First-principles data

According to DD-RSH-CAM, Zn substituting for Y (Zn_Y) in trigonal YOF (remark: the host's gap may be too wide; this method missed its lab check) has a (+1/-1) charge transition level above the VBM of 2.81 eV and a (+1/-1) charge transition level below the CBM of 5.71 eV.